Computed values

We ran DFT-r2SCAN on GaBi in Pm-3m and found that its DOS near EF (about ±0.2 eV) is 0.526 states/eV per atom and its average Fermi velocity is 12.43 10⁵ m/s.
When TiCo7 in Fm-3m (-0.75% biaxial strain in the (001) plane) is calculated with DFT-r2SCAN (remark: doubtful), the DOS near EF (about ±0.2 eV) is 0.631 states/eV per atom, the spin polarization ratio near the Fermi energy is -75.25 % and the largest single-site spin moment (m_max) is 2.083 Bohr magnetons.
We ran HLE17 on dimolybdenum trioxide in R-3c and found that its DOS near EF (about ±0.2 eV) is 0.159 states/eV per atom.
When PtCo3Mn4 in P4/mmm is calculated with DFT-HSE06, the DOS near EF (about ±0.2 eV) is 0.536 states/eV per atom, the spin polarization ratio near the Fermi energy is -58.44 % and the largest single-site spin moment (m_max) is 3.815 Bohr magnetons.
When TaMo2B2 in P4/mbm (+2.4% biaxial strain in the (001) plane) is calculated with DFT-r2SCAN, the DOS near EF (about ±0.2 eV) is 0.531 states/eV per atom and the mean in-plane normal stress in the tension-positive convention is 13.48 GPa.
We ran SCAN+rVV10 on NbSn2SSe5 in P3m1 and found that its DOS near EF (about ±0.2 eV) is 0.279 states/eV per atom.
We ran r2SCAN+rVV10 on IrNiCu2 in C2/m (+2% biaxial strain in the (100) plane, other dimensions held) and found that its DOS near EF (about ±0.2 eV) is 0.986 states/eV per atom and its average Fermi velocity is 2.834 10⁵ m/s.
We ran WC on V2TaZrO6 in R3 and found that its DOS near EF (about ±0.2 eV) is 0.596 states/eV per atom, its spin polarization ratio near the Fermi energy is 14.29 % and its largest single-site spin moment (m_max) is 2.021 Bohr magnetons.
When AuZnSb in P6_3mc is calculated with DFT-HSE06, the DOS near EF (about ±0.2 eV) is 0.287 states/eV per atom.
We ran AM05 on Fe3PuB2 in P6/mmm and found that its DOS near EF (about ±0.2 eV) is 1.995 states/eV per atom and its largest single-site spin moment (m_max) is 0.000 Bohr magnetons.
We ran DFT-r2SCAN on Ru2Mn in P-3m1 (on the lattice of Fe2Mn) and found that its DOS near EF (about ±0.2 eV) is 0.901 states/eV per atom, its average Fermi velocity is 4.322 10⁵ m/s, its spin polarization ratio near the Fermi energy is -3.28 % and its largest single-site spin moment (m_max) is 2.669 Bohr magnetons.
We ran DFT-PBEsol on Mg2SrBaSi2 in P4mm (ε_[100] = -2.4%, uniaxial) and found that its DOS near EF (about ±0.2 eV) is 0.105 states/eV per atom, its strain energy is 3.757 meV/atom and its uniaxial normal stress (compression negative) is -1.904 GPa.
We ran PBEsol+SOC on UAsSe in P4/nmm and found that its DOS near EF (about ±0.2 eV) is 1.480 states/eV per atom, its largest single-site spin moment (m_max) is 1.645 Bohr magnetons and its maximum absolute site-resolved orbital moment m_orb is 2.182 Bohr magnetons. In the lab, it shows an ordered moment of 1.5 μB (ZrSiS type, for U).
We ran MS1 on Ag3Ni2Y3 in P-62m ((0001) in-plane biaxial strain of +1%) (remark: doubtful: the average over energy may be far from the value at the Fermi level itself, and can even change the other way) and found that its DOS near EF (about ±0.2 eV) is 0.712 states/eV per atom.
We ran PBEsol+SOC on Pt5PdFe3Mn in Pmm2 (remark: not the ground state) and found that its DOS near EF (about ±0.2 eV) is 0.924 states/eV per atom, its largest single-site spin moment (m_max) is 3.527 Bohr magnetons and its maximum absolute site-resolved orbital moment m_orb is 0.065 Bohr magnetons.
When Sn2CoRhBa in P4/nmm (cell parameters taken from BaRhIrSn2) is calculated with DFT-HSE06 (remark: doubtful), the DOS near EF (about ±0.2 eV) is 0.549 states/eV per atom.